DFT results

amorphous SiO2 with 4.1 OH per nm², Si atom (in Cl3Si; bonded to 3 Cl, and to O of the surface) of the adsorbed product of the step O-H* + Si(nPr)Cl3 → O-SiCl3* + C3H8, coverage 0.69 per nm² | r2SCAN ΔSCF on r2SCAN+rVV10 geometries (remark: not checked against measurements; one small patch, and a learned potential made the glass; the surface is metastable, as it has a lower form; the product may have lower forms) | core-level Si 2p3/2 binding-energy shift (relative to Si bonded to C and 3 Cl in gaseous Si(nPr)Cl3) 0.70 eV | initial-state part of the Si 2p3/2 shift (relative to Si bonded to C and 3 Cl in gaseous Si(nPr)Cl3) 1.12 eV | final-state (screening) part of the Si 2p3/2 shift (relative to Si bonded to C and 3 Cl in gaseous Si(nPr)Cl3) -0.42 eV
surface reaction CF3C(O)2CHC(CF3)O_ads → CHC(CF3)O_ads + CF3C(O)O_ads over Ir(211) | optB88-vdW//rev-vdW-DF2 (remark: the same calculation in rev-vdW-DF2 missed its lab check) | reaction barrier measured from the adsorbed reactant 0.35 eV
silicon, magnesium on a lattice site, lowest formation energy configuration for each q | DD-r2SCAN | lowest principal value of the force dipole tensor at defect charge q = 0 (positive when it dilates the crystal) 4.7 eV | median of the three elastic dipole tensor eigenvalues for the defect with charge 0 (positive when the crystal tends to expand) 5.5 eV | P_1 in the 0 charge state (elastic dipole principal values ordered P_1 ≥ P_2 ≥ P_3, positive for dilatation of the crystal) 11.3 eV
a free-standing (001) film of 6 cation layers cut from polar orthorhombic (Pca21) ZrO2, polar axis c, 1×2 cell, with 2 × (OH⁻ added on the positive face and H⁺ added on the negative face), doped with 1 Si for Zr per 53 Å² cell, dopants in the outermost cation layer at the polarization's positive face | PBEsol on r2SCAN+rVV10 geometries (remark: not checked against measurements) | silicon doping energy ΔE for film + SiO2 (α-cristobalite) → doped film + ZrO2 (monoclinic) 0.104 eV per Si
amorphous GaZnO_x (Ga/Zn = 1/2), O atom (bonded to 2 Ga and 2 Zn; 3.04 Å from the defect) at an O vacancy (charge 0; the missing O was bonded to 2 Ga and 2 Zn; nearest metals Ga at 1.6 Å, Ga at 1.7 Å, Zn at 2.6 Å, Zn at 2.8 Å and Zn at 3.3 Å) | HSE06 on r2SCAN geometries (remark: such values missed their lab check; a learned potential made the glass; includes a lasting rearrangement of the glass) | ¹⁷O quadrupole coupling constant (C_Q) -2.72 MHz
the gas-phase dissociation AlH(iBu) → Al(iBu) + H | r2SCAN-D4//ωB97X-D3(BJ) (remark: not checked against measurements) | bond dissociation energy at 0 K 2.29 eV
gas-phase dissociation Ta(NtBu)Br2 → TaBr2 + NtBu | r2SCAN-D4//ωB97X-D3(BJ) (remark: not checked against measurements; a ground state's spin is unsure) | bond dissociation energy at 0 K 6.12 eV
amorphous Ta2O5 with 4.7 OH/nm², reaction O-H* + HfCpCl3 → O-HfCl3* + CpH (HfCpCl3 = trichloro(cyclopentadienyl)hafnium), supercell area 1.27 nm², p_gas = 10 Pa | transition-state theory on r2SCAN+rVV10 (remark: this method missed its lab check on sticking probabilities; includes a surface proton's move; one patch of a glass that a learned potential made; other bonds change too; the slab has a lower form; with estimated vibrations) | log10 A (s⁻¹), reaction from the adsorbed state, 250 °C 12.4 | log10[k(250 °C)/s⁻¹] for the adsorbed precursor state reacting 0.0